DFT results

Calculations on an O atom (of a hydroxyl; neighbours Zn at 2.20 Å (which has 4 O), In at 2.21 Å (5 O), In at 2.26 Å (5 O); H at 0.975 Å; 0.97 Å from the defect) at interstitial H (charge +1; as a hydroxyl; nearest metals Zn at 2.6 Å, In at 2.6 Å, In at 2.7 Å, Zn at 2.9 Å and Zn at 3.1 Å) in amorphous InGaZnO4 of low density (5.24 g/cm³) with LAK on r2SCAN geometries (remark: such values missed their lab check; a learned potential made the glass) yield a C_Q(¹⁷O) of -6.10 MHz and an EFG asymmetry parameter η of 0.43.